DFT results

HgSb2 [P-3m1] / isotropic Eliashberg theory in r2SCAN / isotropic Eliashberg T<sub>c</sub> (r2SCAN) 2.4 K
Ni3Sn4 [C2/m] / isotropic Eliashberg theory in r2SCAN / isotropic Eliashberg T<sub>c</sub> (r2SCAN) 0.0 K
In2Zr5N3 [R-3m] / isotropic Eliashberg theory in r2SCAN / isotropic Eliashberg T<sub>c</sub> (r2SCAN) 1.5 K
Mo<sub>2</sub>BeB [Amm2, #38] / isotropic Eliashberg theory in r2SCAN / isotropic Eliashberg T<sub>c</sub> (r2SCAN) 1.3 K
LaCuSbO [P4/nmm, #129] / isotropic Eliashberg theory in r2SCAN / isotropic Eliashberg T<sub>c</sub> (r2SCAN) 0.7 K
Pd<sub>5</sub>InP [P4/mmm, #123] / isotropic Eliashberg theory in r2SCAN / isotropic Eliashberg T<sub>c</sub> (r2SCAN) 0.0 K
NaAuIn<sub>2</sub> [Cmcm, #63] / isotropic Eliashberg theory in r2SCAN / isotropic Eliashberg T<sub>c</sub> (r2SCAN) 0.1 K
TiNb<sub>3</sub>C<sub>4</sub> [Cmmm, #65] / isotropic Eliashberg theory in r2SCAN / isotropic Eliashberg T<sub>c</sub> (r2SCAN) 11.0 K
SmThN<sub>2</sub> [R-3m, #166] / isotropic Eliashberg theory in r2SCAN / isotropic Eliashberg T<sub>c</sub> (r2SCAN) 0.9 K